When a neutral Cr atom interacting with a neutral Co atom in vacuum (positive sign corresponds to δ+ on Co, lowest electronic state obtained) is calculated with scalar-relativistic r2SCAN, the dipole moment function μ(R) at R = 1.1 Å is -0.55 D, the dipole moment function μ(R) at R = 1.2 Å is -0.62 D, the dipole moment function μ(R) at R = 1.3 Å is -0.68 D, the dipole moment function μ(R) at R = 1.4 Å is -0.80 D, the dipole moment function μ(R) at R = 1.5 Å is -1.13 D and the dipole moment function μ(R) at R = 1.6 Å is -1.04 D.

We ran PBEsol ΔSCF on HSE06 geometries on a Zn atom (bonded to 4 O at 1.90 to 2.12 Å; 3.5 Å into the amorphous InGaZnO4 from the interface) in a stack of amorphous Al2O3 on amorphous InGaZnO4 (remark: atoms' shifts narrowly missed their lab check; one small model of the interface) and found that its Zn 2p core-electron binding energy shift (ΔCEBE), with the a-InGaZnO$_{4}$ interior average set to zero is -0.28 eV, its initial-state shift ΔE$_{B}$ of the Zn 2p level relative to its mean in the interior of the amorphous InGaZnO$_{4}$ is -0.16 eV and its electronic relaxation contribution to the Zn 2p BE shift from the average over interior zinc atoms of the amorphous InGaZnO$_{4}$ is -0.12 eV.

We ran HSE06 on r2SCAN geometries on an O atom (neighbours Zn at 2.02 Å (which has 4 O), In at 2.21 Å (6 O), In at 2.22 Å (6 O), In at 2.22 Å (6 O); 2.7 Å from the defect) at an O vacancy holding two H (charge +1; as two H on metals; the missing O was bonded to 3 In; nearest metals In at 2.1 Å, In at 2.1 Å, In at 2.2 Å, Zn at 3.3 Å and Zn at 3.4 Å) in amorphous In-Zn oxide (In:Zn = 5:1) (remark: a learned potential made the glass; the structure isn't a minimum in HSE06; this form is never the stable one in HSE06) and found that its contact hyperfine parameter for O-17 is -22.6 MHz, its smallest-magnitude principal component of the oxygen-17 hyperfine interaction is -8.3 MHz, its intermediate-magnitude principal value of the ¹⁷O hyperfine tensor is -8.7 MHz and its principal value of A(¹⁷O) with the largest magnitude is -50.8 MHz.

We ran r2SCAN+rVV10 on the reaction Si-O + HF → Si-F + H-O of one molecule with one Si-O bond in amorphous SiOₓ with x = 1.5 (modelled as Si44O66) (at one 1.65 Å bond picked for a low transition state, with the attacked Si bonded to 3 O and 1 Si, and the leaving O to 2 Si at an angle of 136° to the bond, with the molecule beside it, before it reacts) (remark: the glass is a bond-switching model) and found that its Bader atomic charge Q of the attacked silicon centre is 2.22 e, its net Bader charge on the departing O is -1.63 e, its net Bader charge on the reacting molecule's F is -0.80 e and its AIM charge on the hydrogen atom being transferred is 0.76 e.

We ran transition-state theory on rev-vdW-DF2//r2SCAN+rVV10 on the reaction [C4H12NSi]* + Ru(chd)(CO)3 → [C4H12NSi]Ru(chd)(CO)2* + CO (Ru(chd)(CO)3 = tricarbonyl(1,3-cyclohexadiene)ruthenium) at a full inhibitor layer of bis(dimethylamino)dimethylsilane (bound by SiMe2(NMe2)2 + H* → SiC4H12N* + C2H7N; 0.7 per nm²) on SiOCH, modeled as methylated amorphous SiO$_{2}$ with 2.8 Si-CH$_{3}$ and 1.4 OH per nm² (1.45 nm² surface unit cell, gas-phase pressure of 10 Pa) (remark: not checked against measurements; an unconfirmed saddle; one patch of a glass that a learned potential made; the slab may have a lower form; with estimated vibrations) and found that its Arrhenius parameter E$_{a}$ for the rate constant from the adsorbed state at 250 °C is 1.84 eV, its log k (base 10, k in s⁻¹) for the surface reaction from the adsorbed state at 250 °C is -5.0, its lg(k$_{rev}$/s⁻¹), T = 250 °C is 6.9 and its decadic logarithm of the reaction probability per incident molecule at 250 °C is -18.8.

When the reaction [C6H13S]* + HfCl4 → Cl* + [C6H13S]HfCl3 at a full inhibitor layer of hexanethiol (bound by HexSH + OH* → C6H13S* + H2O; 4.2 per nm²), less one molecule per cell, on non-crystalline HfO$_{2}$ with 6.7 surface OH groups per square nanometer (1.19 nm² surface unit cell, gas-phase pressure of 10 Pa) is calculated with transition-state theory on HSE06-D3(BJ)//r2SCAN+rVV10 (remark: not checked against measurements; a lower path may exist; from a constrained structure, not a true saddle; one patch of a glass that a learned potential made; the products lie above the transition state; the top may be a constrained point on the way into the layer; with estimated vibrations), the log k (base 10, k in s⁻¹) for the surface reaction from the adsorbed state at 250 °C is -1.2.

When a substitutional Sb impurity at the Ge site in rutile GeO$_{2}$ (N$_{defect}$ = 1e20 cm^-3, charge state +1, free-carrier scattering omitted) is calculated with PBEsol (partly with r2SCAN force constants) + T-matrix and Boltzmann transport (remark: the same calculation in r2SCAN missed its lab check on dopants that give free carriers; the defect's scattering is probably a little low), the average phonon-defect scattering rate at 1.5 THz is 0.18 ns⁻¹, the average phonon-defect scattering rate at 2 THz is 0.56 ns⁻¹, the average phonon-defect scattering rate at 3 THz is 3.8 ns⁻¹, the average phonon-defect scattering rate at 4 THz is 41 ns⁻¹, the average phonon-defect scattering rate at 6 THz is 26 ns⁻¹ and the average phonon-defect scattering rate at 8 THz is 31 ns⁻¹.

When antipolar orthorhombic (Pbca) HfO2 with V on 6.25% of the cation sites and N on 3.12% of the anion sites (stress-free, one quasi-random Hf30V2O62N2 cell) is calculated with HSE06 on r2SCAN+rVV10 geometries (remark: not checked against measurements), the HOMO offset relative to the polar orthorhombic Pca2_1 phase, with levels aligned at the anions is -0.15 eV and the CBM relative to the polar Pca21 phase's CBM, anion-aligned is 0.01 eV.

We ran r²SCAN on H in an interstitial position next to the B vacancy in cubic BN (charge 0, C3v symmetry, local vibrational mode: the only one, mainly a stretch of N-H) and found that its ν$_{anh}$(0→1) of the uncoupled mode is 3091 1/cm, its ν$_{anh}$(0→2) is 5956 1/cm, its anharmonic fundamental ν$_{01}$ after H → D isotopic substitution is 2300 1/cm, its hydrogen-to-deuterium ratio of anharmonic vibrational wavenumbers is 1.344 and its relative anharmonic correction to the harmonic frequency is -6.2 %.

We ran ωB97M-V//ωB97X-D3(BJ) on the unimolecular decomposition Ru(CO)$_{2}$(PH$_{3}$)⁻ → PH$_{3}$ + Ru(CO)$_{2}$⁻ in vacuum (remark: not checked against measurements) and found that its 0 K dissociation energy is 1.26 eV.

When the gas-phase reaction GaCl2(acac) → GaCl2 + acac (acac: acetylacetonato) is calculated with a collision-limit estimate on CCSD(T)//PBE0-D3(BJ) (remark: not checked against measurements), the log₁₀ of the upper-bound high-pressure-limit rate coefficient in s⁻¹ at 200 °C is -27.9, the log₁₀ of the upper-bound high-pressure-limit rate coefficient in s⁻¹ at 300 °C is -19.4 and the log₁₀ of the upper-bound high-pressure-limit rate coefficient in s⁻¹ at 400 °C is -13.4.

We ran RPBE ΔSCF on r2SCAN+rVV10 geometries on a surface Ir atom (bonded to 9 Ir, and to 2 C of the adsorbate; 0.1 Å above the adsorbate-free surface's top heavy atom; one of 2 alike) beside intact adsorbed aniline on bare Ir(111) (coverage 0.98 per nm²) (remark: its lab check passed, but had no case like this) and found that its Ir 4f7/2 core-level binding energy (CLBE, Fermi-level reference, aligned to one measured peak) is 60.66 eV and its iridium 4f7/2 core-electron binding energy shift (ΔCEBE) from the same level in the substrate is -0.15 eV.

We ran HSE06-D3(BJ) on r2SCAN+rVV10 geometries on an antiparallel bilayer of SnSe2 on ZrSe2 in AbC AcB stacking (sites lettered from the bottom, anions in capitals, strained to a common lattice) (remark: not checked against measurements) and found that its electrostatic potential of the top vacuum region relative to the bottom one is 40.3 mV.

We ran GGA-PBEsol on a superlattice of alternating rutile TiO$_{2}$ and SnO$_{2}$ layers in the (101) orientation (1 and 1 cation planes in turn, stress-free, space group Pc, the ideal rutile cell's axes, single domain at 0 K and fixed strain) (remark: the same calculation in r2SCAN+rVV10 missed its lab check; the cell is polar, so this may be a frozen ferroelectric's response; undoped rutile TiO2 comes out much too soft) and found that its ⟨ε$_{s}$⟩ is 36.2, its out-of-plane static relative permittivity is 24.2, its total (electronic + ionic) dielectric constant along a is 35.0, its static relative permittivity along the b axis is 46.6 and its static dielectric constant along c is 27.1.

We ran DD-PBE0 on HSE06 geometries on an O interstitial next to a Ga antisite on the Zn site in InGaZnO$_{4}$ (P2/m) (Ga and Zn ordered in rows, charge 0, spin 1/2, about C1 symmetry, nucleus: Ga with 5 O at 1.82 to 2.25 Å, 4.21 Å from the atom with the most spin) (remark: this charge is never the stable one; the isotropic part lacks core polarization) and found that its Fermi contact term for ⁶⁹Ga is 19.4 MHz and its anisotropic part (A∥ − a$_{iso}$)/2 of the ⁶⁹Ga hyperfine interaction is 2.29 MHz.

When gaseous MoCp2F2 (name: bis(cyclopentadienyl)difluoromolybdenum) is calculated with PBE0-D3(BJ)//ωB97X-D3(BJ) (remark: not checked against measurements), the vertical ionization energy is 6.58 eV, the adiabatic IE is 6.25 eV, the EA (adiabatic, to the rearranged anion) is 1.14 eV and the vertical electron detachment energy of the rearranged anion is 2.55 eV.

We ran LDA on N-doped Pca2₁ HfO$_{2}$ with N substituting on 3.12% of the anion sublattice and compensating O vacancies on 1.56% of O sites (no external stress, supercell composition Hf$_{32}$O$_{61}$N$_{2}$) (remark: not checked against measurements) and found that its bulk modulus (Voigt–Reuss–Hill average) is 240 GPa and its Hill shear modulus, G$_{H}$ is 115 GPa.

When an O vacancy in amorphous Ga-Zn oxide (Ga:Zn = 2:1) (mean over sites) is calculated with DD-PBE0 + transition-state theory with r2SCAN prefactors (remark: a learned potential made the glass; not checked against measurements; in r2SCAN it would probably ionise first at most sites; a larger cell would probably lower r2SCAN's barrier at some sites), the log10(k/s⁻¹) for the lowest-barrier vacancy jump at 100 °C, q = 0 is -12.6, the log10(k/s⁻¹) for the lowest-barrier vacancy jump at 250 °C, q = 0 is -5.0 and the log10(k/s⁻¹) for the lowest-barrier vacancy jump at 400 °C, q = 0 is -0.8.

When the BN(C(CH$_{3}$)(NCH$_{3}$))(CH$_{3}$) adsorbate on the Co(0001) slab is calculated with rev-vdW-DF2 (remark: this method missed its lab check), the E$_{f}$ (vs. BH$_{3}$(g), NH$_{3}$(g), CH$_{4}$(g), H$_{2}$(g)) is 1.54 eV.

We ran r2SCAN+rVV10 on perovskite-type SrSnO$_{3}$ ((001) film, biaxial ε$_{∥}$ = +2%, SG Pnma) (remark: not checked against measurements) and found that its O contribution to the valence band maximum is 0.95, its O contribution to the conduction band minimum is 0.50 and its Sn contribution to the conduction band minimum is 0.45.

We ran GGA-PBEsol on perovskite-type AgTaO$_{3}$ (R$\bar{3}$c, stress-free, axes a$_{pc}$ ≤ b$_{pc}$ ≤ c$_{pc}$) (remark: the same calculation in r2SCAN+rVV10 missed its lab check; the soft mode is very sensitive to the pseudopotentials) and found that its soft-mode frequency along the a axis is 48 1/cm, its soft-mode frequency ω$_{s}$ in the b direction is 48 1/cm, its soft-mode wavenumber along c is 48 1/cm, its soft-mode fraction of the ionic dielectric constant along a is 0.23, its ratio of the soft-mode dielectric strength to the ionic permittivity along b is 0.23 and its c-axis soft-mode contribution normalized to the c-axis ionic dielectric constant is 0.24.

When monoclinic (P21/c) Hf$_{0.5}$Zr$_{0.5}$O$_{2}$ with Al on 3.12% of cation sites and F on 1.56% of anion sites (no applied stress, one SQS realization with cell contents Zr$_{16}$Hf$_{15}$AlO$_{63}$F) is calculated with r2SCAN+rVV10, the volumetric mass density is 7.786 g/cm3 and the effective polar vibrational mode frequency is 349 1/cm.

We ran PBEsol (partly with r2SCAN force constants) + T-matrix and Boltzmann transport on interstitial Mg in zinc-blende BP (F-43m) (charge +2, no free-carrier scattering, 1e20 defects/cm³) (remark: the same calculation in r2SCAN missed its lab check on dopants that give free carriers; from a small supercell, whose images affect the defect strongly) and found that its phonon thermal conductivity k$_{ph}$ at 300 K for a Casimir length of 20 nm is 24.6 W m⁻¹ K⁻¹, its phonon thermal conductivity k$_{ph}$ at 300 K for a Casimir length of 100 nm is 56.2 W m⁻¹ K⁻¹ and its phonon thermal conductivity k$_{ph}$ at 300 K for a Casimir length of 1000 nm is 123 W m⁻¹ K⁻¹.

We ran ωB97M-V//ωB97X-D3(BJ) on gaseous B(PH3) (name: (phosphine)boron) (remark: not checked against measurements) and found that its vertical detachment energy (VDE) of the anion is 1.02 eV.

We ran ωB97X-V on the transition state of the gas-phase reaction MoOF4 + cyclo[NHSiH2NHSiH2] → MoO(cyclo[NSiH2NHSiH2])F3 + HF (singlet path; second reactant: a molecular model of a silazane ring of two Si; surface modeled: silicon nitride) and found that its interatomic distance R(Mo-F) of the cleaving bond is 2.26 angstrom, its Mayer bond order of the breaking Mo–F bond is 0.41, its interatomic distance R(H-N) of the cleaving bond is 1.30 angstrom, its Mayer bond order of the breaking H–N bond is 0.38, its interatomic distance R(Mo-N) of the incipient bond is 2.07 angstrom and its Mayer bond order (MBO) of the Mo–N bond being formed is 0.76.

When an N vacancy near the interface of Si3N4 on Si(111) (1.2 Å into the amorphous Si3N4 from interface 2, at a site bonded to 3 Si) is calculated with r²SCAN (remark: one site in one model; the same calculation in HSE06 missed its lab check), the +1/0 trap level above the silicon valence band edge is 0.12 eV and the 0/-1 trap level above the silicon valence band edge is 0.76 eV.

We ran r2SCAN+rVV10 on the band of the symmetric N-H stretch of NH2 bonded to Ge (one mode per cell) at the reacting site after the step NH3(g) → NH2* + H* (at the two atoms of one dimer (bare Ge and bare Ge)) on (001) face of silicon (2×1 structure, rest of the surface covered with H) (A$_{cell}$ = 2.4 nm²) (remark: the product may have lower forms) and found that its average length of the stretching bonds is 1.014 angstrom and its axial component of the bond's Cartesian interatomic force constant is 41.5 eV/Å².

When a Si dangling bond (backed by three Si, a centre of the Pb family) near the interface of Si2N2O on Si(001) (0.8 Å into the Si from interface 1, total charge 0, reaction: Si• + H2 → Si-H + H) is calculated with HISS (remark: one path at one site in one model; the released atom ends up bonded, not free; an end point may not be fully relaxed; the same calculation in HSE06 missed its lab check), the forward activation energy is 0.93 eV.

When the aqueous reaction HF + Ge(OH)3(OGeH3) → GeH3(OH) + GeF(OH)3 (undissociated molecules at 1 mol/L in pure water, no explicit solvent) is calculated with ωB97M-V/SMD//B3LYP-D4 (remark: checked against only a few measurements; the continuum hydrates HF too weakly), the reaction free energy at 25 °C is -23.3 kJ mol⁻¹ and the change in electronic energy on reaction is -16.6 kJ mol⁻¹.

We ran LAK on r2SCAN geometries on an O atom (bonded to 2 In and 1 Zn; to 2 In and 2 Zn without the defect; 2.47 Å from the defect) at interstitial H (charge +1; as a hydroxyl; nearest metals Zn at 2.5 Å, In at 2.5 Å, Zn at 2.7 Å, In at 2.8 Å and Ga at 3.5 Å) in non-crystalline In–Ga–Zn oxide with [In]:[Ga]:[Zn] = 3:1:2 (remark: such values missed their lab check; a learned potential made the glass; includes a lasting rearrangement of the glass) and found that its C_Q(¹⁷O) is 5.35 MHz.

We ran transition-state theory on optB88-vdW//r2SCAN+rVV10 on the reaction O-H* + Mo(PhEt)2 → O-Mo(PhEt)(PhEt·H)* (Mo(PhEt)2 = bis(ethylbenzene)molybdenum) at a full inhibitor layer of acetic acid (bound by AcOH + OH* → C2H3O2* + H2O; 5.4 per nm²) on amorphous Al2O3 with 7.2 OH per nm² (1.11 nm² cell, gas at 10 Pa) (remark: not checked against measurements; an unconfirmed saddle; one patch of a glass that a learned potential made; the reference layer relaxed to a lower form; the slab has a lower form; with estimated vibrations) and found that its log k (base 10, k in s⁻¹) for the surface reaction from the adsorbed state at 250 °C is -31.3.

We ran a mean-field microkinetic model on r2SCAN+rVV10//rev-vdW-DF2 (worse than guessing on published processes) on AB-type thermal ALD of Ni$_{2}$Si (A = Ni(CO)$_{4}$, B = SiH$_{3}$N(CH$_{3}$)$_{2}$) on the Ni-terminated δ-Ni$_{2}$Si(100) surface in the b < a < c cell setting (doses: 10 Pa for 2 s then 100 Pa for 10 s, with 5 s purges) (remark: this model missed its lab check; growth from the precursor alone may be false; the model has no sink for the precursor's carbon, so any that stays limits growth; saturation is unsure, as dense layers rebuild the surface; unlimited, CVD-like growth from an endless supply of gas, off the film's composition, with solid C favoured) and found that its net number of Ni atoms deposited per unit area per cycle at 400 °C is 160000 atoms/nm² and its net number of Si atoms deposited per unit area per cycle at 400 °C is 310000 atoms/nm².